Simulation summary

BAs (F-43m) with Sn on 3.12% of the B sites (1.1×10²¹ cm⁻³) (periodic array of neutral dopants, at the undoped r2SCAN lattice) was studied in r²SCAN (remark: the same calculation in HSE06 missed its lab check), where its SOC-induced change in the optical effective mass (undoped host, rigid-band approximation, same electron concentration) equals 0.0 %.